DFT results

compound & symmetry & case & functional & remark & result \\
\hline
ordered W$_{0.5}$Mo$_{0.5}$S$_{2}$ & - & two-dimensional structure, +1.6% uniaxial strain along a shortest lattice vector & PET-OMat-S+D3(BJ) (machine-learned potential) & without LO-TO splitting & highest optical phonon frequency at Γ 452 cm^-1 \\
ordered WSe$_{0.5}$Te$_{1.5}$ & P$\bar{3}$m1, trigonal & at 4 GPa & PBE+D3(BJ) & - & unit-cell parameter a 3.381 angstrom; lattice constant c 26.11 angstrom; calculated density 10.65 g/cm3; average nearest-neighbor distance 2.643 angstrom; minimum first-shell distance around Te 2.693 angstrom; first-shell Te bond distance (max.) 2.700 angstrom \\
VSeTe & P$\bar{3}$m1, trigonal & P-3m1 order with 25% unlike pairs & PET-OMat-S (machine-learned potential) & doubtful: it includes the strain energy of another functional's geometry & ΔE$_{f}$ -0.48 eV/atom \\
ordered Hf$_{1.5}$Zr$_{1.5}$N$_{2}$ & C2/m, monoclinic & +1.5% uniaxial strain along [001] & PBE & - & average DOS within approximately ±0.2 eV of the Fermi level 0.412 states/eV per atom; energy relative to the unstrained structure 2.972 meV per atom; uniaxial stress (tension positive) 4.615 GPa \\
Si$_{3}$P$_{4}$ & P6$_{3}$, hexagonal & - & PBE & - & isotropic shear modulus μ (Hill approximation) 33.78 GPa; E$_{Hill}$ 87.80 GPa; ΔE (vs. I$\bar{4}$3d phase) 13.42 meV per atom; ν (Hill average) 0.300; longitudinal wave velocity of the polycrystalline aggregate 7.204 km/s \\
Cu2GaScO4 & P-3m1 & - & MACE-MPA-0 (machine-learned potential) & without LO-TO splitting & highest optical phonon frequency at Γ 680 cm^-1 \\
ReSSe & P$\bar{3}$m1, trigonal & - & r2SCAN+rVV10 & - & average DOS within approximately ±0.2 eV of the Fermi level 0.631 states/eV per atom \\
AlGa$_{2}$YN$_{4}$ & Pm, monoclinic & - & PBE & - & hole effective mass (harmonic mean over directions) 1.732 m0 \\
PbSb$_{2}$O$_{6}$ (lead metaantimonate) & P$\bar{3}$1m, trigonal & at 3 GPa & HSE06@PBE & - & calculated E$_{g}$^dir 3.472 eV \\
Sn$_{2}$NiAg$_{5}$ & Pmm2, orthorhombic & - & LAK & - & ΔE$_{f}$ 0.16 eV/atom \\
Pd$_{3}$Mn & Pm$\bar{3}$m, cubic & - & RPBE & - & total magnetic moment per atom 1.10 μ_B/atom \\
V$_{2}$Ti$_{4}$ZrN$_{7}$ & R3m, rhombohedral & - & r2SCAN & - & average DOS within approximately ±0.4 eV of the Fermi level 0.517 states/eV per atom \\
GeSi3O8 & P3 & +2% biaxial strain in the (10-10) plane, other dimensions held & PBE & - & ⟨σ$_{∥}$⟩ (tension positive) 3.260 GPa \\
TlGaSSe & R3m & - & PBEsol & - & unit-cell parameter a 3.711 angstrom; lattice constant c 22.28 angstrom; calculated density 7.220 g/cm3; average nearest-neighbor distance 2.678 angstrom \\
Al$_{2}$CuAg & Imm2, orthorhombic & on the lattice of NiCuAl2 & PBE & - & average DOS within approximately ±0.2 eV of the Fermi level 0.223 states/eV per atom; mean magnitude of the group velocity on the Fermi surface 8.499 10⁵ m/s; ħω_p (directional average) 6.311 eV; product of resistivity and electron mean free path, averaged over directions 13.31 10⁻¹⁶ Ω m² \\
AuSrAs & P6$_{3}$/mmc, hexagonal & -3% biaxial strain in the (10-10) plane & PET-OMat-S (machine-learned potential) & - & cell volume per atom 24.5 Å^3/atom \\